DFT results

| Formula | Space group | Method | Remark | E_f [eV/atom] | lab value |
|---|---|---|---|---|---|
| SiGe | P-3m1 | HSE06 | doubtful: it includes the strain energy of another functional's geometry | 0.0 | - |
| cesium thorium tin sulfide (Cs₂ThSnS₄) | P2/m | r2SCAN+SOC | - | -1.6 | - |
| Ti₂Ge₅C₇ | R3m | PBEsol | - | 0.3 | - |
| Pb3Sn2Se2Te3 | Imm2 | PET-MAD-S 1.6 (machine-learned potential) | - | -0.5 | - |
| RbO2F2 | C2/m | PBEsol+D3(BJ) | doubtful: it includes the strain energy of another functional's geometry | -1.1 | - |
| AuIrSe2 | R-3m | r2SCAN | - | -0.3 | - |
| sodium palladium oxide (Na₂Pd₃O₄) | Immm | r2SCAN+rVV10 | - | -1.0 | - |
| SiO₂ (silicon(IV) oxide) | I-42d | r2SCAN+rVV10 | doubtful: it includes the strain energy of another functional's geometry | -3.1 | SiO2 (α-tridymite): formation enthalpy -909.06 kJ/mol, or -3.1406 eV/atom (298 K) |
| cesium lithium zinc telluride (CsLiZnTe₂) | I-4m2 | HSE06 | doubtful: it includes the strain energy of another functional's geometry | -1.0 | - |
| RuNbCN | Amm2 | BEEF-vdW | - | -0.1 | - |
| Mg₄NbS₃O₂ | Cm | MACE-MPA-0 (machine-learned potential) | - | -1.5 | - |
| In₄AlAs₃Sb₂ | Cm | LDA | doubtful: it includes the strain energy of another functional's geometry | -0.2 | - |